## vitreous TiSi2O6, one NH3 molecule, at one cell's bottleneck, in a ring of 5 Ti, 7 Si and 12 O atoms, centred 1.95 Å from the nearest atom of the undisturbed glass, closest contact H to O 2.20 Å
transition-state theory on r2SCAN+rVV10 results
remark: not checked against measurements; a learned potential made the glass; a lower path may be missing; uncertain by an order of magnitude or more; a real film may be far more permeable
cell-specific log10 permeability (mol/(m s Pa), dilute gas, T = 200 °C): -16.6
cell-specific log10 permeability (mol/(m s Pa), dilute gas, T = 400 °C): -16.2
cell-specific log10 permeability (mol/(m s Pa), dilute gas, T = 900 °C): -15.6